Simulation summary

tetragonal Y2Mg (P4/mmm, #123) by mBEEF -> electronic density of states near the Fermi level (within about 0.2 eV) 1.249 states/eV per atom
TiCu2 (P63/mmc), (10-10) surface, 4.2 Å film by r2SCAN -> electronic density of states near the Fermi level (within about 0.2 eV) 0.693 states/eV per atom, spin polarisation of the electronic states near the Fermi level 17.54 %, largest on-site spin moment 0.932 μ_B